r2SCAN molecular dynamics predicts that the recoil ejection of O from the surface of restructured clean monoclinic HfO2(001) slab (O atom 2.13 Å below the topmost atom, with 4 O-Hf bonds to the surface, recoil along the outward surface normal, 1.06 nm² cell, 0 K) (remark: not checked against measurements; it probably has to squeeze past another atom) has a recoil energy threshold of 13.5 eV and a ratio of the threshold recoil energy Tth to the fixed-atom removal energy E_rem of 1.39.